Calculated properties

cubic gallium mononitride, (110)-oriented surface, film thickness 8.0 Å / PBEsol / electron affinity: 4.37 eV; vs experiment: GaN (P63mc): electron affinity 4.1 eV